Simulation summary

With DFT (r2SCAN), we obtain for Na2SnBi5 (space group I4/mmm) an E_form of -0.09 eV atom⁻¹. With hybrid DFT (HSE06), we obtain for the monoclinic Sc2TiSiO7 (010) surface (space group No. 8) (4.3 Å slab) an ionization energy of 6.36 eV. Calculations on N substituting for C in a sheet of C (1 in 32) with hybrid DFT (HSE06) yield a largest single-site spin moment (m_max) of 0.170 Bohr magnetons. Calculations on orthorhombic ordered Hf0.5Zr0.5O2 (space group No. 50) with hybrid DFT (HSE06) yield a theoretical bandgap energy of 5.93 eV. Calculations on the (110) surface of ZnTe (space group F-43m) (19.3 Å film) with bond-order (force field) yield a specific surface energy of 0.74 J/m^2. Measurements on it find a surface energy of 0.56 J/m² ((110) face, fracture energy, fracture experiments). Calculations on a neutral Pb-on-Ti antisite (site 2 of 2) in Ti6GaPb (space group P-6m2) (24-atom cell) with DFT-PBE yield an average DOS within approximately ±0.4 eV of the Fermi level of 1.183 states/eV per atom. With SevenNet-l3i5 (machine-learned potential), we obtain for orthorhombic ordered Sc0.5In0.5N (space group No. 25) a bulk modulus B0 of 180 GPa. Calculations on the (11-20) surface of MgCd4Se3Te2 (space group R3m) (6.6 Å film) with DFT-PBEsol yield an electron affinity of 3.91 eV. With DFT (r2SCAN), we obtain for W substituting for Nb in Nb2AlC MAX phase (space group P63/mmc) (1 in 16) an average DOS within approximately ±0.4 eV of the Fermi level of 0.345 states/eV per atom. With PW91, we obtain for a (11-20)-oriented surface of hexagonal Ti (titanium) (space group No. 191) (4.5 Å slab) a work function Φ of 3.44 eV. In experiments on Ti (P63/mmc), the work function is 4.2 eV (photoelectric emission). With DFT (r2SCAN), we obtain for the (010) surface of Cd4S2SeTe (space group Cm) (10.7 Å film) an average nearest-neighbour interatomic distance of 2.567 Å, a separation of the film's two opposite outermost atomic planes of 9.631 Å and a minimum nearest-neighbour distance of 2.447 Å. With PET-OMat-S (machine-learned potential), we obtain for tantalum incorporated on the ruthenium sublattice in marcasite-type ruthenium ditelluride (1/8 substitution) a ΔE_sub of 1.44 eV.